First-principles data

At the r2SCAN+rVV10 level, TlMnF4 in C2/c shows a ρ_calc of 6.32 g cm⁻³, a signed distance to the hull of all other phases (positive above) of -29 meV per atom and a cohesion energy of 4.19 eV/atom.

According to DFT-r2SCAN, Sr2As in I4/mmm has a ρ_calc of 4.21 g cm⁻³, a signed distance to the hull of all other phases (positive above) of 88 meV per atom, a cohesion energy of 3.20 eV/atom and a density of states at the Fermi energy of 0.24 per eV per atom.